Computed values

1. SrCu₅In in I-4m2: DFT (r2SCAN) permittivity at 633 nm (ε1) -13, permittivity at 633 nm (ε2) 11
2. Sr₂Cu₇ in R-3m: DFT (r2SCAN) permittivity at 633 nm (ε1) -9.8, permittivity at 633 nm (ε2) 8.8